Simulation summary

We ran r2SCAN-D4//ωB97X-D3(BJ) on the gas-phase dissociative electron attachment e⁻ + MoCl2(OMe) → MoCl2⁻ + OCH3 (remark: not checked against measurements) and found that its thermochemical onset at 0 K is 1.44 eV.

When the C–Ge complex (C_Si–Ge_Si) in alpha-quartz silicon(IV) oxide (P3_221) (charge +1, spin 1/2, about C1 symmetry, nucleus: Si with 4 O at 1.60 to 1.66 Å, 1.66 Å from the atom with the most spin) is calculated with r2SCAN on HSE06 geometries (remark: the isotropic part lacks core polarization), the isotropic hyperfine interaction with the ²⁹Si nucleus is 41.0 MHz and the b(²⁹Si) (A∥ = a + 2b) is -0.78 MHz.

We ran rev-vdW-DF2 on the reaction Ru(Me-amd)2(CO)2* → Ru(Me-amd)(CO)2* + Me-amd* on Ru(10-11) (Me-amd: N,N'-dimethylacetamidinate) (remark: this method missed its lab check; a lower path, on which other bonds change too, may exist) and found that its activation energy (E_a) relative to the adsorbed reactant state is 0.22 eV and its transition-state energy referenced to the vapor-phase reactant is -5.15 eV.

When interstitial hydrogen in amorphous indium gallium zinc oxide (In:Ga:Zn = 1:3:2) (168-atom sample no. 5) is calculated with HISS + transition-state theory with r2SCAN prefactors (remark: a learned potential made the glass; the activation energy is too high, to judge by measurements; the highest saddle's energy is only estimated), the E_a from an Arrhenius fit of the defect diffusivity over 100–400 °C, charge state +1 is 1.51 eV and the log10 of the diffusion pre-exponential factor D_0 in cm²/s, charge state +1, 100 to 400 °C is -1.2.

We ran PBEsol on monoclinic HfO2 (P21/c) alloyed with Si at 3.12% of the metal sites (stress-free, one quasi-random Hf31SiO64 cell) (remark: not checked against measurements) and found that its mean electronic dielectric constant is 4.91.

We ran CCSD(T)//ωB97X-D3(BJ) on the gas-phase EI fragmentation GaFBr + e⁻ → [GaBr]⁺ + F + 2e⁻ (remark: not checked against measurements) and found that its thermochemical onset at 0 K is 12.76 eV.

We ran a collision-limit estimate on r2SCAN-D4//PBE0-D3(BJ) on the gas-phase reaction InCl2(NMe2) → InCl(NMe2) + Cl (remark: not checked against measurements) and found that its upper-limit estimate of log10(k_∞ / s⁻¹) at T = 200 °C is -20.5, its upper-limit estimate of log10(k_∞ / s⁻¹) at T = 300 °C is -13.7 and its upper-limit estimate of log10(k_∞ / s⁻¹) at T = 400 °C is -9.0.

When MeNH2 adsorbed on TiN(111), with a full layer of NH in the places of the next N (coverage 1.08 per nm², intact) is calculated with r2SCAN+rVV10 (remark: an idealized termination), the E_def(surface) is 0.03 eV, the distortion energy of the adsorbate, E_dist,ads is 0.00 eV, the interaction energy (E_int) of the distorted fragments, adsorbate and surface is -0.36 eV and the nonlocal vdW term of the adsorption energy is -0.18 eV.

We ran RPBE on an O vacancy near the interface of monoclinic HfO2(001) on amorphous SiO2 (2.5 Å into the monoclinic HfO2 from interface 1, total charge 0, reaction: among the atoms of the O vacancy + H2, a step that breaks Hf-H and forms Hf-H and Hf-H) (remark: one path at one site in one model; the start was held apart, and is no minimum; not checked against measurements) and found that its initial-state energy, E_IS, with the lone neutral site and H2 in the gas phase as the energy zero is 0.54 eV.

We ran RPBE//rev-vdW-DF2 on *SiHN(CH3)2 decomposition to *N(CH3)2 + *SiH over the Si-terminated (021) facet of ZrSi2 (lattice constants c < a < b) and found that its activation energy (E_a) relative to the adsorbed reactant state is 0.63 eV.

We ran r2SCAN with HSE06 band edges on a Mo atom occupying a Si lattice site (Mo_Si) in 3C-carborundum (in the growth that favours it most, with chemical potentials relative to the elements of -0.3 eV for Mo and -0.57 eV for Si) (remark: not checked against measurements) and found that its defect formation energy at the valence band maximum (q = +2) is 1.28 eV, its defect formation energy at the valence band maximum (q = +1) is 2.17 eV, its defect formation energy at the valence band maximum (q = 0) is 3.62 eV and its defect formation energy E^f for a mid-gap Fermi level is 3.28 eV.

When gaseous Ru(NMe2)3 (name: tris(dimethylamido)ruthenium) is calculated with PBE0-D3(BJ)//ωB97X-D3(BJ) (remark: not checked against measurements), the IE_v is 6.83 eV, the adiabatic IP is 6.33 eV, the vertical electron affinity (VEA) is 0.39 eV, the electron affinity E(optimized neutral) − E(optimized anion) is 0.54 eV and the vertical detachment energy of the anion is 0.49 eV.

We ran r2SCAN with HSE06 band edges + a hydrogenic model with r2SCAN's band mass on As at an interstitial site (As_i) in FeSi-type ruthenium monosilicide (in the growth that favours it most, with chemical potentials relative to the elements of -0.25 eV for As) (remark: an unsure finite-size correction; a lower state may be missing; not checked against measurements) and found that its defect formation energy at the valence band maximum (q = 0) is 7.23 eV.

We ran LDA on r2SCAN+rVV10 geometries on a freestanding (001)-oriented antipolar Pbca ZrO2 thin film with a thickness of 4 cation layers (indexed on a 10.1 × 5.3 × 5.1 Å cell, bare) (remark: not checked against measurements; it may have no barrier to the lower form; only metastable) and found that its surface energy per unit area (mean of both faces) is 1.91 J/m², its energy measured from that of the bulk P21/c monoclinic structure is 816.3 meV per cation and its absolute electrostatic potential energy difference between the vacuum regions on either side of the slab is 0.00 eV.

When HfCo2Si2 (I4/mmm) ((001) top surface, current in that plane and perpendicular to [100], single crystal with fully diffuse surfaces) is calculated with r2SCAN + a Boltzmann size-effect model (remark: not checked against measurements; its bulk resistivity comes from a calculation that missed its lab check), the film resistivity ρ at t = 5 nm, T = 295 K is 37.4 μΩ·cm, the film resistivity ρ at t = 10 nm, T = 295 K is 28.6 μΩ·cm and the film resistivity ρ at t = 20 nm, T = 295 K is 23.3 μΩ·cm.

When splitting of chemisorbed AlH3Cl into adsorbed AlH3 and a chlorine adatom on Al-terminated θ-CuAl2(001) is calculated with rev-vdW-DF2 (remark: this method puts whole depositions too far uphill), the energy change of the surface reaction, each species adsorbed on its own is 0.11 eV.

We ran r2SCAN on an In atom (bonded to 5 O; to 6 O without the defect; 2.34 Å from the defect) at an O vacancy (charge 0; the missing O was bonded to 4 In; nearest metals In at 1.8 Å, In at 2.2 Å, In at 2.3 Å, In at 2.5 Å and In at 3.7 Å) in amorphous InGaZnO_x (In/Ga/Zn molar ratio 5/1/3) (remark: such values missed their lab check, which had only other elements; a learned potential made the glass) and found that its ¹¹⁵In nuclear quadrupole coupling constant (C_Q) is 290 MHz and its quadrupolar asymmetry is 0.48.

When the cleavage by aqueous H3PO4 of the Sn–N bond in a Sn(OH)3-NHSn(OH)3 cluster modeling the oxidized surface of tin nitride (3 further explicit waters, etchant at 1 mol/L, a path on which the metal first binds the new group) is calculated with ωB97M-V/C-PCM//B3LYP-D4 (remark: this method missed its lab check; includes the metal's uptake of water; the metal may hold too few waters; forms with a further bridge, which can be much lower, were left out), the ΔG(separated reactants → reactant complex) at 25 °C is -45.7 kJ mol⁻¹, the free energy of the Sn–O bond-forming transition state TS1 relative to the isolated reactants at 25 °C is -41.8 kJ mol⁻¹, the ΔG(separated reactants → intermediate) at 25 °C, with the bond still intact and a new ligand other than water on the metal is -119.1 kJ mol⁻¹ and the ΔG(separated reactants → product complex) at 25 °C is -60.6 kJ mol⁻¹.

When gaseous SiMeI (name: iodo(methyl)silicon) is calculated with ωB97M-V//ωB97X-D3(BJ), the I 5p character of the orbital vacated on vertical ionization is 31 %, the Si 3p character of the orbital vacated on vertical ionization is 31 %, the Si 3s character of the orbital vacated on vertical ionization is 21 %, the C 2p character of the orbital vacated on vertical ionization is 10 % and the RMS radius of the orbital vacated by vertical ionization is 2.0 angstrom.

When Ni at the Ir(111)/TiN(111) coincidence interface with Ti-terminated TiN (substituting for Ir 1.2 Å from the interface plane, one solute atom per 1.02 nm², matched at 16:13 surface cells, rotated by 13.9°, TiN strained by 0.8% and 0.8%) is calculated with r2SCAN (remark: not checked against measurements; an idealized interface, with no sites tried inside the TiN), the dopant or impurity segregation energy, bulk Ir substitutional site as zero (negative if trapped) is -0.21 eV.

When the reaction O-H* + SiH3(NiPr2) → O-SiH3* + HNiPr2 (first ligand exchange) on OH- and H-passivated Si(100)-2×1 with one of each per dimer, lined up on opposite sides of the dimer row (1.18 nm² cell) is calculated with r2SCAN+rVV10 (remark: this method missed its lab check on barriers), the ΔE‡ relative to the adsorbed reactants is 0.39 eV, the TS energy relative to isolated reactants is -0.35 eV, the reverse barrier height measured from the adsorbed product state is 0.78 eV and the overall energy barrier including desorption (largest rise from any state to a subsequent one) is 0.39 eV.

We ran HSE06 on the S–vacancy complex (S_N–V_N) in wurtzite aluminium nitride (P6_3mc) (in the lowest form on its migration path) (remark: the pair may not be bound; a rival form or path lies close; not checked against measurements) and found that its lowest eigenvalue of the elastic dipole tensor in charge state +2, with the Fermi level at the VBM (positive for lattice expansion) is 9.2 eV, its median eigenvalue of P_ij for q = +2 and E_F = E_v (positive = lattice expansion) is 10.0 eV and its maximum eigenvalue of the elastic dipole tensor P_ij for q = +2 and E_F = E_VBM (positive = expansive) is 24.3 eV.

When gaseous TaEtCl2⁻ (doublet, anion of: dichloro(ethyl)tantalum) is calculated with ωB97X-D3(BJ) (remark: a ground state's spin is unsure), the zero-point energy E_ZP is 1.773 eV.

When the gas-phase reaction ZnBr → Zn + Br is calculated with ωB97M-V//PBE0-D3(BJ), the BDE_298 is 152.1 kJ mol⁻¹, the reaction free energy at 298 K and 1 bar is 128 kJ mol⁻¹, the reaction free energy at 500 K and 1 bar is 112 kJ mol⁻¹ and the reaction free energy at 700 K and 1 bar is 95 kJ mol⁻¹.